Simulation summary

When Ge at the Σ5 (310)[001] symmetric tilt grain boundary in fcc Ir (one solute atom per 0.94 nm²) is calculated with DFT (r2SCAN) (remark: this method missed its lab check), the energy change on moving the solute from a substitutional site in bulk Ir to the most stable segregation site is -0.86 eV.